First-principles data

InPd8 [I4/mmm]; DFT (r2SCAN); elastic stiffness constant C33 208.9 GPa; elastic stiffness constant C44 75.03 GPa; ν (Hill average) 0.376; vL (polycrystal) 4.534 km s⁻¹; polycrystalline shear wave velocity 2.023 km s⁻¹; ΘD (elastic) 273.5 K
InCuLa(10-10) surface [P-62m], t_film = 6.4 Å; DFT (r2SCAN); surface energy σ 1.14 J m-2
Sc7P3 [P6_3mc], neutral vacant scandium site (site 1 of 3), supercell size: 40 atoms, chemical potential limit: Sc-rich; r2SCAN+rVV10; ΔEf 2.77 eV
Ti2K2O5(010) surface [C2/m], t_film = 3.8 Å; r2SCAN+D3(BJ)-ATM (remark: doubtful: it includes the strain energy of another functional's geometry); surface energy σ 0.64 J m-2
Au2NiLa(001) surface [Cmcm], t_film = 15.0 Å; hybrid DFT (HSE06); work function 4.21 eV
Hg4BeMgS6 [Cm]; hybrid DFT (HSE06); volume per atom 23.0 Å³/atom
PbGe2Br6 [C2/m], sheet, 1 layer; HISS; electron effective mass m* 0.30 m0
Sc3Ga3Al2N8 [P-4], neutral Al vacancy (site 1 of 2), 32-atom cell; AM05; total spin moment per cell 0.999 μ_B; maximum site-projected spin moment 0.149 μ_B